Simulation summary

compound & space group & system & theory & remark & result \\
\hline
Bi$_{2}$RuFeO$_{6}$ & R3 & -3.6% biaxial strain in the (0001) plane & MACE-MPA-0 (machine-learned potential) & - & strain energy 21.54 meV/atom; mean in-plane stress (negative in compression) -7.277 GPa \\
Si$_{5}$C$_{3}$Ge$_{2}$ & I-4m2 & +0.8% biaxial strain in the (001) plane & GGA-PBEsol & doubtful & strain energy 0.995 meV/atom \\
GeBiSbTe4 & R3m & -1.6% biaxial strain in the (0001) plane & rVV10 & - & strain energy 3.482 meV/atom; mean in-plane stress (negative in compression) -1.048 GPa \\
4H-carborundum & - & -1.2% biaxial strain in the (0001) plane & non-SCC DFTB (tight binding) & - & strain energy 5.446 meV/atom; mean in-plane stress (negative in compression) -7.176 GPa \\